{"formula": "a parallel bilayer of WS2 on MoS2 sliding from AbA BcB to AbA CaC stacking", "case": "sites lettered from the bottom, anions in capitals, strained to a common lattice", "xc": "r²SCAN+rVV10", "remark": "not checked against measurements", "sliding barrier (out of AbA CaC stacking) [meV per unit cell]": 14.59, "sliding barrier per area (out of AbA CaC stacking) [meV/Å²]": 1.674, "sliding barrier (out of AbA BcB stacking) [meV per unit cell]": 13.68, "peak interlayer shear stress (out of AbA CaC stacking) [MPa]": 458}